DFT results

Compound; Space group; Functional; Remark; Lowest ω_opt(Γ) (< 0 if imaginary) [1/cm]
trigonal HfTe6Ti2; P-31m; rVV10; -; 64.67
rhombohedral Cu3Pd3Pt; R-3; PBEsol; -; 90.30
tetragonal Ba2HfSe4; I4/mmm; PET-OMAD-S (machine-learned potential); -; 31.66
rhombohedral As3Cd2KZn2; R-3m; PET-MAD-S 1.6 (machine-learned potential); -; 25.29
cubic GaRh3; Pm-3m; LDA; -; 146.0
Zn4SSe2Te; R3m; Stillinger-Weber (force field); -; 55.60
orthorhombic AlCoTi; Cmcm; EAM (force field); doubtful: it relaxed to a cell whose proportions differ from the given one's by over 8%; 130.8
orthorhombic Al5Co6Ti; Cmmm; MACE-MPA-0 (machine-learned potential); -; 153.3
orthorhombic Cs2PdTe2; Immm; PBEsol; -; 36.53
Ru3Co3Ni2Al4; P2/m; PBEsol; -; 86.71
tetragonal FeHfNiSi2; I-4m2; PET-OMat-S (machine-learned potential); -; 125.6
orthorhombic HfS4Sn; Pmc2_1; rVV10; -; 21.87
tetragonal Al3Fe2Mn; P4/mmm; PBEsol; -; 173.4
rhombohedral Cu4Mg3Zr; R-3m; MACE-MPA-0 (machine-learned potential); -; 80.64
hexagonal GaPd2Sr; P6_3/mmc; PBEsol; -; 39.63
tetragonal C4NbTa4; I4/m; PET-OMat-S (machine-learned potential); -; 140.1
rhombohedral ordered Cd0.8Zn0.2S0.8Te0.2; R3m; Stillinger-Weber (force field); -; 44.60
tetragonal MgSiTe4Tl2; I-42m; PET-OMAD-S (machine-learned potential); -; 25.55
trigonal Co4FeNi; P3m1; MEAM (force field); -; 74.87
TaFePt2; I4/mmm; MACE-MPA-0 (machine-learned potential); -; 110.6
rhombohedral CCrNZr; R3m; PBEsol; not the ground state; 182.1
orthorhombic AlHfRh; Pnma; PBEsol; -; 43.22
orthorhombic Cu5PtSc6; Cmmm; PBEsol; -; 44.30
hexagonal Al3TiZr2; P6_3/mmc; EAM (force field); -; 58.39
RhNi3; I4/mmm; SevenNet-l3i5 (machine-learned potential); -; 154.2
hexagonal BrHOSr; P6_3mc; SevenNet-0 (machine-learned potential); -; 33.87
orthorhombic GeMn5; Cmmm; PBEsol; doubtful; 183.4
La6Co2Pd; P-31m; PBEsol; -; 33.63
rhombohedral Sb3Se4; R-3m; rVV10; -; 36.78
trigonal Mn2Ni9Pt; P-3m1; PBEsol; -; 102.4
orthorhombic O5PbTi2; Pmmn; PBEsol; -; 37.90
trigonal F7In3Se; P3m1; rVV10; -; 47.09